Calculated properties

## originally pristine α-quartz SiO2(0001) siloxane surface that has adsorbed 7.0 HBr per square nanometer, simulation cell with a 1.44 nm² cross-section parallel to the surface
r²SCAN+rVV10 results
remark: a rebuilt layer, which a real surface needn't reach
Q_Bader (mean, before modification) of surface Si that ends up bonded to 1 added Br: 3.35 e
mean net atomic charge (Bader) after modification, surface Si with 1 added Br neighbours: 3.24 e
initial mean bond distance to back-bonded O neighbours, intact bonds, for surface Si that takes up 1 added Br: 1.605 Å
mean bond distance from surface Si carrying 1 added Br to its back-bonded O neighbors, intact bonds, after modification: 1.616 Å

## HfO2 in the amorphous state, one H2 molecule, at one supercell's bottleneck, ringed by 5 Hf and 5 O atoms and centred 0.88 Å from the nearest atom of the empty host, with a closest H–O contact of 1.74 Å
r²SCAN+rVV10 results
remark: not checked against measurements; a learned potential made the glass; bonds of the glass change; for the intact gas, which may also react with the glass
permeation barrier (highest point on the lowest-barrier path through the glass, relative to the free gas): 1.26 eV
Ea for diffusion (highest transition state on the easiest route through the glass vs. the most stable site): 1.06 eV
zero-point energy correction to the permeation barrier: 0.19 eV

## conversion of hexafluoroacetylacetonate and N2H4 to hexafluoroacetylacetone (enol) and NH2NH on copper (111) (all species adsorbed), Hhfac: hexafluoroacetylacetone (enol), hfac: hexafluoroacetylacetonate
optB88-vdW//rev-vdW-DF2 results
remark: not checked against measurements
reaction energy relative to isolated adsorbed species, without coadsorbate interactions: 0.22 eV

## Sc/Ta co-substituted Pca2₁ Hf0.5Zr0.5O2 (Sc on 3.12% of cation sites, Ta on 3.12% of cation sites), zero stress, single Hf15Zr15ScTaO64 SQS, single domain, axis 1 ∥ long axis, axis 3 ∥ P (fluorite reference)
r²SCAN+rVV10 results
remark: not checked against measurements
stiffness tensor element c11: 389 GPa
stiffness tensor element c22: 402 GPa
stiffness tensor element c33: 389 GPa
stiffness tensor element c23: 130 GPa
stiffness tensor element c13: 113 GPa
stiffness tensor element c12: 150 GPa

## a-Si3N4 slab terminated by NH2 (4.3 nm⁻²) and NH (4.3 nm⁻²), reaction Mo(NtBu)2(NMe2)2 → MoC12H30N4* (in which the surface's N-Si bond parts; Mo(NtBu)2(NMe2)2 = bis(tert-butylimido)bis(dimethylamido)molybdenum), cell footprint 2.33 nm², gas pressure set to 10 Pa
transition-state theory on optB88-vdW//r²SCAN+rVV10 results
remark: r2SCAN+rVV10 missed its lab check on sticking probabilities; its edge-sharing tetrahedra may be unusually reactive; one patch of a glass that a learned potential made; the slab has a lower form; with estimated vibrations
log10 of the rate constant from the adsorbed state in s⁻¹ at 250 °C: -3.2

## perovskite PbTiO3, (001) film at -1% biaxial strain, space group P4mm
r²SCAN+rVV10 results
remark: not checked against measurements; functionals give different space groups
effective coordination number (ECoN) of Ti: 5
maximum deviation of titanium from its ideal crystallographic position: 0.27 Å
maximum deviation of oxygen from its ideal crystallographic position: 0.02 Å

## polar Pca2₁ phase of Hf0.25Zr0.75O2 with 6.25 cat.% Ce, zero stress, single Zr23Hf7Ce2O64 SQS, single domain, axis 1 ∥ long axis, axis 3 ∥ P (fluorite reference)
r2SCAN results
remark: not checked against measurements
stiffness tensor element c11: 348 GPa
stiffness tensor element c22: 385 GPa
stiffness tensor element c33: 378 GPa
stiffness tensor element c23: 129 GPa
stiffness tensor element c13: 106 GPa
stiffness tensor element c12: 137 GPa

## sinoite (disilicon dinitride oxide), O on the N site complexed with an interstitial H atom (O_{N}–H_{i}), q = -1, S = 1/2, approximately C1 symmetry
PBEsol on HSE06 geometries results
remark: this charge is never the stable one
spin population summed over all H atoms: 0.08 electrons
spin population summed over all N atoms: 0.19 electrons
spin population summed over all O atoms: 0.22 electrons
spin population summed over all Si atoms: 0.50 electrons

## gaseous Mn(OAc)2, name: bis(acetato)manganese
ωB97M-V without VV10//ωB97X-D3(BJ) results
remark: not checked against measurements
isotropic static electronic polarizability: 12.3 Å³

## tetragonal moly disilicide (MoSi2) (space group I4/mmm), substitutional vanadium impurity at the Si site
PBEsol results
remark: not checked against measurements
formation energy relative to the most stable V site in the extreme Mo-rich limit, where a native defect has zero formation energy: 0.00 eV
formation energy relative to the most stable V site in the extreme Si-rich limit, where a native defect has zero formation energy: 6.82 eV
ΔEf relative to the most stable V site (midpoint chemical potentials): 2.51 eV

## amorphous Al2O3 with 7.2 OH per nm², C atom (bonded to H, O and 2 C) of intact adsorbed AlMe2(OiPr), coverage 0.90 per nm²
PBEsol ΔSCF on r²SCAN+rVV10 geometries results
remark: not checked against measurements; one small patch, and a learned potential made the glass; the surface is metastable, as it has a lower form; a bond of the surface opens
C 1s BE shift from gas-phase DMAI (reference atom: C bonded to H, O and 2 C): -0.34 eV

## hydroxylated monoclinic ZrO2(-111), with 4.5 bridging OH per nm², reaction [C4H8O]H* + HfCl4 → [C4H8O]HfCl3* + HCl at a full inhibitor layer of butanal (bound by butanal + H* → C4H9O*; 3.0 per nm²), 1.33 nm² cell, gas at 10 Pa
transition-state theory on r²SCAN+rVV10 results
remark: not checked against measurements; an unconfirmed saddle; the separated products may be too high; with estimated vibrations
log10 of the site-normalized net reaction rate in s⁻¹ at 150 °C, with competing channels neglected: 4.2
log10 of the site-normalized net reaction rate in s⁻¹ at 250 °C, with competing channels neglected: 4.1
log10 of the site-normalized net reaction rate in s⁻¹ at 350 °C, with competing channels neglected: 4.1

## organosilicate glass (SiCOH) in porous form (methyl:Si = 2:3, cell formula Si27C18O45H54), reaction Si-O + HBr → Si-Br + H-O of one molecule with one Si-O bond, product state for one representative 1.62 Å bond, attacked Si coordinated to 3 O and 1 C, leaving O coordinated to 2 Si at 141° to that bond
r²SCAN+rVV10 results
remark: the glass is a bond-switching model
q_Bader(attacked Si): 3.01 e
Bader charge q(O) of the leaving atom: -1.48 e
net Bader charge on the reacting molecule's Br: -0.70 e
q_Bader(transferred H): 0.66 e

## isolated neutral N–Xe atom pair, minimum-energy electronic state among those found
scalar-relativistic r²SCAN results
ε_HOMO(R = 0.5 Å): -3.08 eV
ε_HOMO(R = 0.6 Å): -2.75 eV
ε_HOMO(R = 0.7 Å): -2.56 eV
ε_HOMO(R = 0.8 Å): -4.22 eV
ε_HOMO(R = 0.9 Å): -4.82 eV
ε_HOMO(R = 1 Å): -4.60 eV

## the gas-phase dissociative ionization e⁻ + Ti(NMe2)(OH) → Ti(NMe2) + OH⁺ + 2 e⁻
CCSD(T)//ωB97X-D3(BJ) results
remark: not checked against measurements; a ground state's spin is unsure
0 K thermochemical threshold energy: 18.37 eV

## amorphous In-Zn oxide (In:Zn = 1:3), O atom (bonded to 1 In and 3 Zn at 1.96 to 2.18 Å), defect-free, quenched sample 1
r²SCAN with semicore states results
remark: such values missed their lab check; a learned potential made the glass; the sign means little, as η is near 1
¹⁷O C_Q: 1.60 MHz